Calculated properties

Task: estimate the DFT (r2SCAN) result for orthorhombic Ta3NbO10 in Pmm2 (+1.5% uniaxial strain along [001]).
Answer: longest Ta–X distance (X = first-shell neighbor) 2.340 Å and average Poisson strain -0.498 %

Task: estimate the DFT-PBE result for orthorhombic Ta2O5 in Cmmm (-1% uniaxial strain along [010]).
Answer: longest Ta–X distance (X = first-shell neighbor) 2.205 Å and average Poisson strain 0.285 %

Task: estimate the DFT (r2SCAN) result for orthorhombic TaNb7N8 in Pmm2 (+4.5% uniaxial strain along [010]).
Answer: longest Ta–X distance (X = first-shell neighbor) 2.231 Å and average Poisson strain -0.765 %

Task: estimate the DFT-PBE result for monoclinic Ta3Ge2Si4 in C2 (-1% uniaxial strain along [100]).
Answer: longest Ta–X distance (X = first-shell neighbor) 3.308 Å and average Poisson strain 0.177 %

Task: estimate the DFT-PBEsol result for monoclinic Ta3Nb2C5 in Cm (+0.5% uniaxial strain along [001]).
Answer: longest Ta–X distance (X = first-shell neighbor) 2.264 Å and average Poisson strain -0.174 %

Q: What does DFT (r2SCAN) give for TiTaSiGe in Pmmm (+2% biaxial strain in the (001) plane)?
A: The longest Ta–X distance (X = first-shell neighbor) is 2.998 Å and the ε⊥ (normal to the (001) plane) is -1.801 %.

Q: What does DFT (r2SCAN) give for orthorhombic TaCuAl in Amm2 (at 2 GPa)?
A: The longest Ta–X distance (X = first-shell neighbor) is 3.080 Å and the volumetric change is -1.063 %.

Q: What does DFT (r2SCAN) give for orthorhombic LaTaN2O in Fmmm (-2% uniaxial strain along [010])?
A: The longest Ta–X distance (X = first-shell neighbor) is 2.079 Å and the average Poisson strain is 0.471 %.

Task: estimate the DFT-PBE result for monoclinic TaNbN2 in C2 (+1% biaxial strain in the (010) plane).
Answer: longest Ta–X distance (X = first-shell neighbor) 2.188 Å and ε⊥ (normal to the (010) plane) -0.688 %

Task: estimate the DFT-PBE result for Ti2TaMoSi4 in Pmm2 (-0.75% biaxial strain in the (001) plane).
Answer: longest Ta–X distance (X = first-shell neighbor) 3.009 Å

Q: What does DFT-PBE give for TaNbS5 in Imma (at 2 GPa)?
A: The longest Ta–X distance (X = first-shell neighbor) is 2.634 Å and the volumetric change is -2.558 %.

Task: estimate the DFT-PBE result for orthorhombic WTa3O8 in Pmmm.
Answer: longest Ta–X distance (X = first-shell neighbor) 2.082 Å